DFT results

Formula & Symmetry & expt. & Functional & Computed band gap with SOC [eV] \\
\hline
ThSbTe & P4/nmm & - & r2SCAN+rVV10 & 0.00 \\
Cu2ZnSnTeSe3 & Cm & - & r2SCAN+rVV10 & 0.00 \\
PtBiSe & P2₁3 & PtBiSe (pyrite type): band gap = 0 eV (a metal, no gap) & DFT-r2SCAN & 0.00 \\
HgIn4As4Se & R3m & - & r2SCAN+rVV10 & 0.00 \\